Simulation summary

With HSE06 on r²SCAN geometries, we obtain for an In atom (neighbours O at 2.09, 2.17, 2.19, 2.32, 2.34 and 2.38 Å; nearest metal Ga at 2.99 Å; 5.09 Å from the defect) at an O vacancy holding one H (charge 0; as H on metal; the missing O was bonded to 2 In and 1 Zn; nearest metals Zn at 1.7 Å, In at 2.3 Å, In at 2.4 Å, Ga at 3.2 Å and Ga at 3.7 Å) in low-density a-InGaZnO4 (ρ = 4.75 g/cm³) (remark: not checked against measurements; a learned potential made the glass; this method's Ga and In couplings were 30 to 70% too small in two measured radicals; the isotropic part lacks core polarization; this form is never the stable one in HSE06) an isotropic ¹¹⁵In hyperfine coupling of 129 MHz, a principal ¹¹⁵In hyperfine value (smallest in size) of 124 MHz, a principal ¹¹⁵In hyperfine value (middle in size) of 125 MHz and a principal ¹¹⁵In hyperfine value (largest in size) of 138 MHz.